DFT results

According to r2SCAN+rVV10, Rh₂Se₃ [R3̄m] has an intraband plasma frequency for a-axis polarisation of 2.88 eV, a plasma frequency along the b axis of 2.88 eV, an intraband plasma frequency for c-axis polarisation of 2.34 eV and a max. eigenvalue of the ω_p tensor of 2.88 eV. According to DFT-HSE06, MgBeSn₂P₄ [I4̄] has a computed electronic band gap of 1.9 eV.